First-principles data

A surface O atom (bonded to 2 Al, and to Hf of the adsorbate; 0.2 Å above the adsorbate-free surface's top heavy atom; one of 2 alike) beside intact adsorbed HfCl4 on pristine am-Al₂O₃ surface (coverage 0.90 per nm²) was studied in r2SCAN on r2SCAN+rVV10 geometries (remark: one small patch, and a learned potential made the glass; at best metastable, as a reacted form is lower), where its O Bader charge (ground state) equals -1.53 e, its QTAIM charge of O in the presence of the core hole, including the hole's charge equals -0.89 e and its highest minus lowest initial-state O 1s core-level shift (CLS) among like atoms equals 0.17 eV. COH/NiAl(110) with mixed Al/Ni termination was studied in rev-vdW-DF2, where its shortest adsorbate-to-substrate C–Ni bond distance equals 1.91 Å, its shortest adsorbate-to-substrate C–Al bond distance equals 2.22 Å, its r(C–O) within the adsorbate equals 1.38 Å and its r(O–H) within the adsorbate equals 0.98 Å.